First-principles data

* Sr3LaAl8 (space group R3m): r²SCAN unscreened plasma energy of free electrons 4.04 eV, least unscreened plasma energy over polarisations 3.76 eV, lowest plasmon 12.68 eV, plasmonic quality −ε1/ε2 at 633 nm 0.34, sunlight absorbed by an opaque piece 36 %, daylight through a 10 nm film 23 %
* ScCoGa2 (space group Cmcm): r²SCAN unscreened plasma energy of free electrons 4.27 eV, least unscreened plasma energy over polarisations 3.96 eV, lowest plasmon 15.41 eV, sunlight absorbed by an opaque piece 44 %, daylight through a 10 nm film 26 %, width of hyperbolic range 0.00 eV
* ScZrV2Sb2 (space group I4mm): r²SCAN unscreened plasma energy of free electrons 2.61 eV, least unscreened plasma energy over polarisations 1.60 eV, lowest plasmon 17.25 eV, sunlight absorbed by an opaque piece 49 %, daylight through a 10 nm film 28 %, width of hyperbolic range 0.00 eV
* Rb2SbBr6 (space group Fm-3m): r2SCAN+rVV10 unscreened plasma energy of free electrons 1.55 eV, lowest plasmon 0.74 eV, interband onset 2.04 eV, width of clear window above plasmon 1.30 eV, sunlight absorbed by an opaque piece 87 %, daylight through a 10 nm film 90 %
* Ba2TiNbO6 (space group Fm-3m): r2SCAN+U unscreened plasma energy of free electrons 3.29 eV, lowest plasmon 1.49 eV, width of clear window above plasmon 2.55 eV, sunlight absorbed by an opaque piece 65 %, daylight through a 10 nm film 97 %, mean interband ε2 from 800 to 2500 nm 0.13
* Hf2Ru3Sn (space group P4/mmm): r²SCAN unscreened plasma energy of free electrons 2.14 eV, least unscreened plasma energy over polarisations 0.66 eV, lowest plasmon 16.01 eV, sunlight absorbed by an opaque piece 50 %, daylight through a 10 nm film 23 %, width of hyperbolic range 0.00 eV
* VIr2Zn (space group P4/mmm): r²SCAN unscreened plasma energy of free electrons 6.61 eV, least unscreened plasma energy over polarisations 6.45 eV, lowest plasmon 13.21 eV, plasmonic quality −ε1/ε2 at 633 nm 0.15, sunlight absorbed by an opaque piece 37 %, daylight through a 10 nm film 19 %
* TaFeGa (space group Imma): r²SCAN unscreened plasma energy of free electrons 3.62 eV, least unscreened plasma energy over polarisations 3.39 eV, lowest plasmon 19.05 eV, sunlight absorbed by an opaque piece 44 %, daylight through a 10 nm film 24 %, width of hyperbolic range 0.00 eV
* Ca2Mg2Pd15 (space group R-3m): r²SCAN unscreened plasma energy of free electrons 3.39 eV, least unscreened plasma energy over polarisations 3.33 eV, lowest plasmon 7.82 eV, plasmonic quality −ε1/ε2 at 633 nm 0.48, sunlight absorbed by an opaque piece 35 %, daylight through a 10 nm film 30 %
* Sr2Cu4Al5 (space group Fmmm): r²SCAN unscreened plasma energy of free electrons 4.50 eV, least unscreened plasma energy over polarisations 4.38 eV, lowest plasmon 13.11 eV, plasmonic quality −ε1/ε2 at 633 nm 0.33, sunlight absorbed by an opaque piece 38 %, daylight through a 10 nm film 25 %
* ScZrNiRu (space group F-43m): r²SCAN unscreened plasma energy of free electrons 4.11 eV, least unscreened plasma energy over polarisations 3.95 eV, lowest plasmon 13.21 eV, sunlight absorbed by an opaque piece 44 %, daylight through a 10 nm film 30 %, mean interband ε2 from 800 to 2500 nm 37
* Sc2MgPd5 (space group Pbam): r²SCAN unscreened plasma energy of free electrons 1.93 eV, least unscreened plasma energy over polarisations 1.67 eV, lowest plasmon 9.71 eV, sunlight absorbed by an opaque piece 42 %, daylight through a 10 nm film 16 %, width of hyperbolic range 0.00 eV
* V2InC (space group P63/mmc): r²SCAN unscreened plasma energy of free electrons 3.66 eV, least unscreened plasma energy over polarisations 3.13 eV, lowest plasmon 12.89 eV, sunlight absorbed by an opaque piece 48 %, daylight through a 10 nm film 19 %, width of hyperbolic range 0.00 eV
* ZrTa5 (space group Cmmm): r²SCAN unscreened plasma energy of free electrons 6.53 eV, least unscreened plasma energy over polarisations 5.84 eV, lowest plasmon 20.61 eV, plasmonic quality −ε1/ε2 at 633 nm 0.91, sunlight absorbed by an opaque piece 31 %, daylight through a 10 nm film 46 %
* Zr2CuAu3Al2 (space group P3m1): r²SCAN unscreened plasma energy of free electrons 3.20 eV, least unscreened plasma energy over polarisations 2.39 eV, lowest plasmon 13.85 eV, sunlight absorbed by an opaque piece 49 %, daylight through a 10 nm film 22 %, width of hyperbolic range 0.00 eV
* Sc4Mg5Ni2 (space group P2/m): r²SCAN unscreened plasma energy of free electrons 3.36 eV, least unscreened plasma energy over polarisations 3.06 eV, lowest plasmon 12.20 eV, plasmonic quality −ε1/ε2 at 633 nm 0.48, sunlight absorbed by an opaque piece 35 %, daylight through a 10 nm film 33 %
* La3Rh2PtIn3 (space group P-62m): r²SCAN unscreened plasma energy of free electrons 3.27 eV, least unscreened plasma energy over polarisations 2.50 eV, lowest plasmon 12.03 eV, sunlight absorbed by an opaque piece 43 %, daylight through a 10 nm film 23 %, width of hyperbolic range 0.00 eV
* FeCo5Ga4 (space group P4/mmm): r²SCAN unscreened plasma energy of free electrons 4.28 eV, least unscreened plasma energy over polarisations 2.29 eV, lowest plasmon 18.01 eV, sunlight absorbed by an opaque piece 46 %, daylight through a 10 nm film 22 %, width of hyperbolic range 0.00 eV
* Ag3Au3Sn2 (space group C2/m): r²SCAN unscreened plasma energy of free electrons 6.62 eV, least unscreened plasma energy over polarisations 6.43 eV, lowest plasmon 9.88 eV, plasmonic quality −ε1/ε2 at 633 nm 0.72, sunlight absorbed by an opaque piece 26 %, daylight through a 10 nm film 21 %
* ScCu4Zn2 (space group I4/mmm): r²SCAN unscreened plasma energy of free electrons 5.64 eV, least unscreened plasma energy over polarisations 5.39 eV, lowest plasmon 12.66 eV, plasmonic quality −ε1/ε2 at 633 nm 0.86, sunlight absorbed by an opaque piece 31 %, daylight through a 10 nm film 35 %
* Sr2Ir4AlSi3 (space group P-4m2): r²SCAN unscreened plasma energy of free electrons 4.05 eV, least unscreened plasma energy over polarisations 3.14 eV, lowest plasmon 16.99 eV, plasmonic quality −ε1/ε2 at 633 nm 0.10, sunlight absorbed by an opaque piece 43 %, daylight through a 10 nm film 32 %
* La3Pd2CuIn3 (space group P-62m): r²SCAN unscreened plasma energy of free electrons 3.25 eV, least unscreened plasma energy over polarisations 2.49 eV, lowest plasmon 11.92 eV, plasmonic quality −ε1/ε2 at 633 nm 0.10, sunlight absorbed by an opaque piece 42 %, daylight through a 10 nm film 26 %
* Ca2Au3Ga (space group Cm): r²SCAN unscreened plasma energy of free electrons 4.20 eV, least unscreened plasma energy over polarisations 3.34 eV, lowest plasmon 9.05 eV, plasmonic quality −ε1/ε2 at 633 nm 0.41, sunlight absorbed by an opaque piece 36 %, daylight through a 10 nm film 34 %
* Sc4Bi3Te (space group Cmmm): r2SCAN+rVV10 unscreened plasma energy of free electrons 3.30 eV, lowest plasmon 15.70 eV, sunlight absorbed by an opaque piece 58 %, daylight through a 10 nm film 30 %, width of hyperbolic range 0.00 eV, mean interband ε2 from 800 to 2500 nm 10